First-principles data

orthorhombic ordered W0.5Mo0.5Se3 (space group Cmmm) was studied in HSE06, where its calculated bandgap equals 0.0 eV.
Within PBE, monoclinic Si3N2P2 (space group Pm) is found to have a mean atomic volume of 14 Å³ per atom.
LuIn3O6 (space group R3) was studied in PBE0, where its calculated smallest direct gap equals 4.067 eV.
monoclinic ordered RbAuI2.5Cl0.5 (space group Cm) was studied in PET-OMat-S (machine-learned potential), where its mean atomic volume equals 43 Å³ per atom.
orthorhombic BaZn2As2 (space group Pnma) (+3% uniaxial deformation along [100]) was studied in r2SCANh, where its calculated smallest direct gap equals 1.011 eV.
monoclinic Hf3Co3Ge2Si (space group P21/m) was studied in PBE, where its mean atomic volume equals 15 Å³ per atom.
trigonal Ga2CO (space group P3m1) (uniaxial ε_[11-20] = -1.5%, ε⊥ = 0) was studied in PBEsol, where its avg. NN distance rNN equals 1.958 angstrom, its minimum distance from O to its nearest neighbors equals 2.028 angstrom and its d_max from O to its first coordination shell equals 2.105 angstrom.
Within LDA, In4PAsSb2 (space group Aem2) is found to have a mean atomic volume of 30 Å³ per atom.
Ca3TiCAs2 (space group P-6m2) was studied in SevenNet-l3i5 (machine-learned potential) (remark: not the ground state; without LO-TO splitting), where its highest-frequency Γ mode without LO–TO splitting equals 476 cm^-1.
rhombohedral AlBAsSb (space group R3m) (under biaxial strain of +1.5% in the (0001) plane) was studied in PBE, where its calculated bandgap equals 0.0 eV.
Within PBEsol, trigonal ScGaBN3 (space group P-3m1) (at the lattice parameters of ScAlBN3) is found to have a calculated bandgap of 0.7 eV.
Within LDA, cubic CoPtAl (space group F-43m) is found to have a net spin moment of 0.6 Bohr magnetons per atom.
cubic Li3Zn (space group Fm-3m) was studied in revPBE+D3(BJ), where its bulk modulus B equals 30 GPa.
trigonal TaSi4C3Ge2 (space group P3m1) was studied in r2SCAN (remark: doubtful: it includes the strain energy of another functional's geometry), where its heat of formation equals 0.1 eV/atom.
rhombohedral SnSi13 (space group R3) was studied in PBEsol, where its bulk modulus B equals 88 GPa.
Within PBEsol, rhombohedral zinc tin trioxide (space group R32) (under biaxial strain of -1% in the (0001) plane) is found to have a strain energy Es of 2.554 meV/atom and an average in-plane stress (tensile positive) of -3.341 GPa.